Computed values

HSE06 run on monoclinic Cr5Te8 (space group C2/m, #12) finished: maximum atom-resolved spin moment = 3.290 μB